First-principles data

pristine anatase TiO2(101), Cl atom (bonded to Mo, and to Ti of the surface) of intact adsorbed MoO2Cl2, θ = 0.86 nm⁻² by r2SCAN on r2SCAN+rVV10 geometries (remark: partly dissociated, with a bond stretched by over 18%) => Bader charge of Cl (ground state) -0.60 e, Bader charge of Cl (with the core hole, counting its charge) 0.05 e, adsorbate's gain of Bader electrons with the core hole (which overstates the charge transfer) 0.25
SiC in F-43m, interstitial He at the antiphase boundary on (110), after sliding sideways from the ideal structure, charge 0 by PBEsol on r2SCAN geometries (remark: not checked against measurements) => segregation energy (on the lowest site in the fault, negative if bound) -0.315 eV
β-Si3N4(0001) surface bearing 6.0 NH2 and 6.0 NH per nm², with adsorbed HI, coverage 0.67 per nm², reacted: split into I (unbound) and H (on N), 1 I-H bond opened by rev-vdW-DF2//r2SCAN+rVV10 (remark: not checked against measurements; other products may be lower) => reactive adsorption energy from the gas (negative if exothermic) -1.16 eV
the first transition state in the aqueous cleavage of the Si-Si bond of SiH(OH)-SiH2 in the ring SiH(OH)(SiH2)4 (a cluster model of amorphous silicon) by HF, 3 further explicit waters, etchant at 1 mol/L, associative path; at this point: Si-F forms and 2 H transfers by B3LYP-D4/C-PCM => Si-Si distance (bond to the leaving group) 2.447 Å, magnitude of the imaginary frequency 464 cm-1, Si-F distance (forming bond) 1.926 Å, angle between the forming bond and the bond to the leaving group 177 degrees